DFT results

Within r2SCAN+rVV10, the band of the Ge-O stretch of OH bonded to Ge (one mode per cell) at the reacting site before the step Ge-O-H* + Hf(NMe2)4 → Ge-O-Hf(NMe2)3* + HNMe2 (earlier: GeCl4 binds at O-H and loses Cl as HCl, then H2O replaces the grafted group's Cl with OH, releasing HCl (three times)) on SiO2(101) (α-cristobalite, 4.9 single silanols/nm²) (supercell cross-section 1.6 nm²) is found to have a bond length averaged over the stretching bonds of 1.759 Å and a Cartesian force constant of the bonded pair projected onto the bond axis of 22.2 eV/Å².